Relaxed structures from a DFT study of rutile TiO2; (110) film strained 50% of the way to the lattice of RhO2

They can include metastable forms, forms that only their symmetry keeps from distorting, and reference structures, such as a clean host or a free molecule. Many lattices were held, and may come from another functional. Learned potentials proposed many of the starting structures, and made any amorphous part.

A crystal, started in the rutile structure (TiO2), relaxed in LDA while clamped as a (110) film:
{"group": "Ima2", "cell": {"a": 6.35, "b": 6.386, "c": 11.96}, "sites": [["O", "4b", 0.25, 0.5541, 0.2464], ["O", "4b", 0.25, 0.5541, 0.9963], ["O", "4b", 0.25, 0.5545, 0.4964], ["O", "4b", 0.25, 0.5546, 0.7463], ["O", "8c", 0.0545, 0.25, 0.1214], ["O", "8c", 0.0545, 0.25, 0.8714], ["Ti", "4b", 0.25, 0.2474, 0.2462], ["Ti", "4b", 0.25, 0.2484, 0.9962], ["Ti", "4b", 0.25, 0.7466, 0.121], ["Ti", "4b", 0.25, 0.7492, 0.371]]}
